N vacancy with added H near the interface of h-BN on monolayer MoS$_2$, 1.8 Å into the h-BN from interface 1
functional: r²SCAN+rVV10
remark: one site in one model; includes a wider rearrangement of the stack; its depth differs with its charge; not checked against measurements
binding energy (positive if bound) relative to interstitial H 3.6 Å into the h-BN (Fermi level at mid-gap of monolayer MoS2): 0.43 eV
binding energy (positive if bound) relative to interstitial H 3.6 Å into the h-BN (Fermi level at the CBM of monolayer MoS2): 2.16 eV

decomposition of surface-bound MoO$_2$I$_2$ to surface-bound MoO$_2$I and I on Mo(321) already carrying 5.4 I adatoms per nm², cell cross-section 1.11 nm^2
functional: RPBE//rev-vdW-DF2
remark: the saddle has no imaginary mode on a rigid slab; the layer rearranges into a higher form than its reference, and a lower one may exist
E$_{TS}$ relative to the gas-phase reactant: 0.38 eV
E$_{TS}$(covered) − E$_{TS}$(clean), both relative to the gas phase: 5.04 eV

cubic CaF$_2$ (Fm$\bar{3}$m, no. 225), complex of a Na dopant on a Ca site and a native F interstitial, q = 0
functional: r2SCAN
remark: such values missed their lab check, which had only other elements
F 1s XPS binding energy shift from the pristine host (initial-state approximation, one atom 1.1 Å away from the defect center): 4.51 eV
initial-state ΔE$_B$(F 1s), defective minus perfect crystal, for a single atom 2.1 Å from the defect centre (lower signed value of 2 site types there): 1.69 eV
initial-state ΔE$_B$(F 1s) w.r.t. perfect crystal (one atom at r = 2.1 Å from defect center, higher-valued of 2 site types at this r): 3.51 eV
mean initial-state F 1s binding energy shift of 3 atoms at 2.5 Å from the defect centre, relative to the pristine crystal: -0.45 eV
F 1s XPS binding energy shift from the pristine host (initial-state approximation, one atom 2.6 Å away from the defect center): -0.44 eV
F 1s XPS binding energy shift from the pristine host (initial-state approximation, one atom 3.0 Å away from the defect center): -0.39 eV

3C-SiC (F$\bar{4}$3m, no. 216), complex of a P dopant on a Si site and a missing C atom, 3C polytype, charge +2, spin 1/2, about C3v symmetry, nucleus: Si with 4 C at 1.87 to 1.91 Å, 3.03 Å from the atom with the most spin, mean of 3 alike
functional: r²SCAN on HSE06 geometries
remark: the isotropic part lacks core polarization
²⁹Si a$_{iso}$: -21.0 MHz
b(²⁹Si) (A∥ = a + 2b): -3.23 MHz

m-ZrO$_2$ (111) slab in vacuum (P21/c, 6 cation layers), bare surfaces, 1 La_Zr paired with 1 H_i per 49 Å² of cell area, dopants in the surface cation layer
functional: r²SCAN+rVV10
remark: not checked against measurements; the k-mesh can miss a band edge
IE (dopant-side face): 6.14 eV
E$_{vac}$ − E$_{VBM}$ at the far surface: 7.11 eV
electron affinity E$_{ea}$ of the film face nearer the dopant atoms: 1.94 eV
E$_{EA}$ at the face opposite the dopant side: 2.91 eV
calculated band-gap energy (counting any surface states): 4.2 eV

dissociation of adsorbed NH$_3$ into NH$_2$* and H* on Ir(111) bearing 1.9 hexafluoroacetylacetonate per nm², 1.61 nm² cell, hfac: hexafluoroacetylacetonate
functional: RPBE//rev-vdW-DF2
remark: the clean surface's cell may differ in width
E$_{TS}$(covered) − E$_{TS}$(clean), both relative to the gas phase: 0.23 eV

fluorinated α-Al2O3(0001), with 15.3 F per nm², reaction Al(acnac)3* → Al vacancy + Al(acnac)3(g) (acnac = 4-iminopent-2-en-2-olate) at a top Al atom (originally bonded to 3 O and 3 F), 1.37 nm² cell
functional: RPBE//r²SCAN+rVV10
remark: not checked against measurements; a state may be metastable
etch product desorption energy: -0.39 eV

amorphous InGaZnO4 with 6.9 OH per nm², band of the Si-O stretch of O bonded to Ga and Si (mixed with the Ga-O stretch of O bonded to Ga and Si; one mode per cell) at the reacting site before the step O-H* + O-SiH3* → (O)2SiH2* + H2 (earlier: SiH3(NiPr2) binds at O-H and loses NiPr2 as HNiPr2), 1.2 nm² cell
functional: r²SCAN+rVV10
remark: such values missed their lab check in r2SCAN+rVV10; one small patch, and a learned potential made the glass
band position (harmonic approximation): 1019 cm^-1
vibrational wavenumber in the harmonic approximation with hydrogen exchanged for deuterium: 1008 cm^-1

a-Ga-Zn-O (cation ratio Ga:Zn = 2:1), O atom (bonded to 2 Ga and 1 Zn; 3.57 Å from the defect) at an O vacancy (charge +2; the missing O was bonded to 3 Ga; nearest metals Ga at 1.9 Å, Ga at 1.9 Å, Ga at 2.1 Å, Ga at 3.2 Å and Zn at 3.5 Å)
functional: LAK on r²SCAN geometries
remark: such values missed their lab check; a learned potential made the glass; includes a lasting rearrangement of the glass
NQCC C_Q for ¹⁷O: 4.69 MHz

interstitial F in amorphous In2O3, at a site where it rests at charge -1 as a fluoride ion, with F bonded to In at 2.29 Å, In at 2.29 Å, In at 2.56 Å, Fermi level at the conduction band minimum, against ½F2
functional: DD-PBE0
remark: a learned potential made the glass; not checked against measurements; one site in one model
energy required to form the defect in charge state -1: -3.34 eV

zinc-blende GaSb, missing Ga atom, q = -3
functional: r2SCAN
remark: such values missed their lab check, which had only other elements; one k-point can split like atoms by about 0.3 eV
mean initial-state Sb 3d binding energy shift of 4 atoms at 2.3 Å from the defect centre, relative to the pristine crystal: -1.05 eV
mean initial-state Ga 2p binding energy shift of 12 atoms at 4.2 Å from the defect centre, relative to the pristine crystal: -0.65 eV

the reaction Mo(C6H6)2* → Mo(C6H6)* + C6H6* on Si-terminated tetragonal MoSi2(112) precovered with 1.2 C6H6 per nm², 1.65 nm² cell
functional: harmonic transition-state theory on RPBE//rev-vdW-DF2
remark: the path may rise further; any barrier to entering the layer is left out; only an estimate, as no saddle converged; may be too fast, as any rise to the separated fragments isn't counted
log10(reaction probability per collision from the gas) at 300 °C, site blocking by the layer ignored: -12.4

gas-phase formation of ZrH$_3$F and HF from ZrH$_2$F$_2$ and H$_2$ by protonolysis
functional: collision-limit rate theory on PW6B95-D3(BJ)//ωB97X-D3(BJ)
remark: the same calculation in ωB97M-V missed its lab check on rates; no saddle was found, and the real rate may be far lower
log10 of an upper limit on the rate constant (cm³ molecule⁻¹ s⁻¹) at 100 °C in the high-pressure limit: -40.8
log10 of an upper limit on the rate constant (cm³ molecule⁻¹ s⁻¹) at 200 °C in the high-pressure limit: -33.9
log10 of an upper limit on the rate constant (cm³ molecule⁻¹ s⁻¹) at 300 °C in the high-pressure limit: -29.5
log10 of an upper limit on the rate constant (cm³ molecule⁻¹ s⁻¹) at 400 °C in the high-pressure limit: -26.3

gas-phase formation of Mo(OOH)Cl$_3$ and HCl from MoCl$_4$ and H$_2$O$_2$ by protonolysis
functional: transition-state theory with Eckart tunneling on ωB97M-V//ωB97X-D3(BJ)
remark: this method missed its lab check on rates
decadic logarithm of the reaction rate constant in cm³ per molecule per second at 100 °C in the high-pressure limit: -15.0
decadic logarithm of the reaction rate constant in cm³ per molecule per second at 200 °C in the high-pressure limit: -14.8
decadic logarithm of the reaction rate constant in cm³ per molecule per second at 300 °C in the high-pressure limit: -14.6
decadic logarithm of the reaction rate constant in cm³ per molecule per second at 400 °C in the high-pressure limit: -14.4

silicon (100) surface in the 2×1 reconstruction with one fluorine atom at each end of every dimer, etch step (*Si)2(*SiF)SnF + F2(g) → (*Si)2SnF2 + *SiF2 (F2 breaking the Sn-Si dimer bond; Sn in place of the reacting Si atom), supercell cross-section 1.18 nm²
functional: r²SCAN+rVV10
length of the newly formed Sn–F bond in the product: 1.91 Å
length of the newly formed Si–F bond in the product: 1.62 Å

the reaction CHCHCH* → C2H2* + CH* on Co/Si-terminated CoSi2(110)
functional: harmonic transition-state theory on rev-vdW-DF2
remark: this method missed its lab check on barriers; the barrier may be too low, as DFT didn't follow the whole path; a much lower path may exist
log₁₀ of the forward rate constant k$_f$ (s⁻¹) at 200 °C: -8.9
log₁₀ of the forward rate constant k$_f$ (s⁻¹) at 300 °C: -5.0
log₁₀ of the forward rate constant k$_f$ (s⁻¹) at 400 °C: -2.2
common logarithm of the rate constant of the back reaction in s⁻¹ per site, at 300 °C and unit coverages: 1.2